Calculated properties

Zn4STe3 [P3m1, trigonal] was studied in optB88-vdW, where its elastic tensor component C33 equals 97.13 GPa, its elastic tensor component C44 equals 18.76 GPa, its VRH Poisson's ratio equals 0.299, its longitudinal sound velocity v_l (polycrystalline) equals 3.887 km s⁻¹, its S-wave velocity of the polycrystalline material equals 2.082 km s⁻¹ and its Θ_D (elastic) equals 229.3 K.

Within LDA+U, VO2 [Fm-3m, cubic] (on the lattice of CrO2) is found to have a net spin moment of 0.34 μB per atom.

Within vdW-DF-cx, ZnCd2C3N6 [C2/m] (remark: doubtful: it includes the strain energy of another functional's geometry) is found to have an E_mix (ref. CdCN2 and ZnCN2, both R-3m) of 7.456 meV atom⁻¹.

Ca3Zn5S5Se3 [P3m1, trigonal] was studied in PBEsol, where its lowest optical-branch frequency at the BZ center (negative for an imaginary mode) equals -27.74 cm⁻¹.

Within PBEsol, ZrCuSi2 [P4/nmm, tetragonal] is found to have a formation energy of -0.62 eV per atom.

InAlPAs [P3m1, trigonal] was studied in PET-OMAD-S (machine-learned potential), where its formation energy equals -0.33 eV per atom.

Within PBEsol, SrRu2O6 [P-31m, trigonal] (+0.75% shear strain between [1-100] and [0001]) is found to have a lowest optical-branch frequency at the BZ center (negative for an imaginary mode) of 104.5 cm⁻¹.

wurtzite CdS [P6_3mc, hexagonal] (-1.5% uniaxial strain along [1-100]) was studied in OFR2, where its energy difference ΔE with respect to the unstrained lattice equals 1.001 meV atom⁻¹ and its uniaxial stress (+ tensile, − compressive) equals -0.655 GPa.

Within r²SCAN, Cs2GeF2Cl4 [I4/mmm, tetragonal] (at 4 GPa) is found to have a lattice parameter a of 6.538 Å, a lattice parameter c of 9.901 Å, a density of 4.067 g/cm^3, an average nearest-neighbor distance of 2.359 Å, a minimum distance from F to its nearest neighbors of 1.816 Å and a maximum distance from F to its first-shell neighbors of 1.816 Å.

AlGa3S4 [C2, monoclinic] was studied in HSE06, where its lowest optical-branch frequency at the BZ center (negative for an imaginary mode) equals -122.1 cm⁻¹.

Within r²SCAN, TaNb5S6 [P-31m, trigonal] (+3% biaxial strain in the (0001) plane) (remark: without LO-TO splitting) is found to have a maximum zone-center phonon frequency (no LO-TO splitting) of 362 cm⁻¹.

SnMg3SeTe3 [Pmm2, orthorhombic] was studied in SevenNet-l3i5 (machine-learned potential), where its formation energy equals -0.73 eV per atom.